At the hybrid DFT (HSE06) level, C(N) in sinoite (Si2ON2) shows a C–Si nearest-neighbour bond length for charge +1 of 1.86 Å, an off-center displacement of C (charge state +1) of 0.07 Å, a C–Si nearest-neighbour bond length for charge 0 of 1.80 Å, an off-center displacement of C (charge state 0) of 0.05 Å, a C–Si nearest-neighbour bond length for charge -1 of 1.74 Å and an off-center displacement of C (charge state -1) of 0.16 Å. According to r2SCAN+rVV10//rev-vdW-DF2, the loss of SiCl2 from cyclo[C(CH2CH3)(SiCl2)CHCHCHCH](a) to give EtCp(a) + SiCl2(a) on NiSi (Ni/Si-terminated (111) surface) (remark: not checked against measurements) has a ΔE_rxn (species adsorbed separately) of -0.73 eV. At the r2SCAN+rVV10 level, tetrakis(tert-butoxo)hafnium adsorbed on a full inhibitor layer of butanal (bound by butanal → C4H7O* + ½ H2; 4.0 per nm²) on clean W(110) (supercell area of 1.48 nm²) (remark: not checked against measurements) shows a ΔE_ads for the molecularly adsorbed state (negative = stable) of -0.79 eV. At the LAK on r2SCAN geometries level, an In atom (bonded to 6 O; to 5 O without the defect; 3.76 Å from the defect) at interstitial H (charge -1; as a hydroxyl; nearest metals In at 2.6 Å, In at 2.6 Å, In at 2.8 Å, In at 2.9 Å and In at 3.0 Å) in In-Ga-Zn oxide (amorphous, 10:1:1 metal atomic ratio) (remark: such values missed their lab check, which had only other elements; a learned potential made the glass; it may ionize in a larger cell; metals trap two of the electrons, and in HSE06 such forms are almost never as stable as charge +1; includes a lasting rearrangement of the glass) shows a nuclear quadrupole interaction constant C_Q(¹¹⁵In) of 107 MHz.